Calculated properties

Mg2AuNi in P4/mmm, #123
functional: DFT-PBEsol
elastic Debye temperature: 252.6 K

Ca2HfNbSb4 in P2/m
functional: DFT-PBEsol
elastic Debye temperature: 241.4 K

Y2AsTe in R3m, #160
functional: DFT-PBEsol
elastic Debye temperature: 306.8 K

Ti2NbSb in Ama2, #40
functional: DFT-PBEsol
elastic Debye temperature: 289.2 K

TiAg3 in P63/mmc, #194
functional: SevenNet-l3i5 (machine-learned potential)
elastic Debye temperature: 220.6 K

CdMg2S2Se in R3m, #160
functional: DFT-PBEsol
elastic Debye temperature: 252.4 K

ordered YAs0.75Sb0.25 in Cmmm, #65
functional: DFT-PBEsol
elastic Debye temperature: 325.4 K

Mg2SnS3 in P-3m1, #164
functional: DFT (LDA)
elastic Debye temperature: 411.3 K

Na2SrSbF in P4/mmm, #123
functional: DFT (LDA)
elastic Debye temperature: 320.2 K

Ba6MgZnSe8 in R32, #155
functional: DFT-PBEsol
elastic Debye temperature: 211.8 K

CsRb3Au2Bi2 in Pm, #6
functional: MACE-MPA-0+D3(BJ) (machine-learned potential)
elastic Debye temperature: 97.15 K

SnPb3O6 in R3, #146
functional: SevenNet-0 (machine-learned potential)
elastic Debye temperature: 165.4 K

Sc3TiN4 in Cmmm, #65
functional: DFT-PBEsol
elastic Debye temperature: 932.6 K

LiAg4Cl5 in I4/m, #87
functional: DFT-PBEsol
elastic Debye temperature: 166.6 K

Mg2CdZnSe4 in Pmm2, #25
functional: PET-MAD-S 1.6 (machine-learned potential)
elastic Debye temperature: 239.7 K

MgZr2Si in P4/mmm
functional: DFT-HSE06
elastic Debye temperature: 390.2 K

Nb2V2Au3 in P3m1
functional: PET-OMat-S (machine-learned potential)
remark: not the ground state
elastic Debye temperature: 274.9 K

ordered Mg0.5Zn0.5Sr in P4/mmm, #123
functional: DFT-HSE06
elastic Debye temperature: 198.0 K

Y2OH4 in R-3m, #166
functional: DFT-PBEsol
elastic Debye temperature: 575.5 K

YInGa2N4 in I-4, #82
functional: DFT-PBEsol
elastic Debye temperature: 407.2 K

InAlGa2Sb3As in Pm, #6
functional: DFT-PBEsol
elastic Debye temperature: 239.1 K

WNi2 in P6/mmm, #191
functional: DFT-PBEsol
elastic Debye temperature: 411.6 K

CsCdClBr2 in P21/m, #11
functional: DFT-PBEsol
elastic Debye temperature: 132.9 K

Ru3Al5 in P2/m, #10
functional: DFT-PBEsol
elastic Debye temperature: 416.5 K